Calculated properties

ordered In0.5Ga0.5N [P3m1, no. 156], -2% uniaxial strain along [0001] by GFN1-xTB (tight binding) => elastic strain energy 2.603 meV/atom, uniaxial tensile stress (negative in compression) -2.722 GPa
InVO4 [Cmcm] by DFT-HSE06 => computed bandgap 4.72 eV
Mg1 N2 Zn2 [P-3m1, no. 164] by DFT-PBEsol => V/N 10.8 Å³/atom
Au3 In4 [R-3m, no. 166] by rSCAN (remark: doubtful: it includes the strain energy of another functional's geometry) => formation energy from the elements -0.19 eV per atom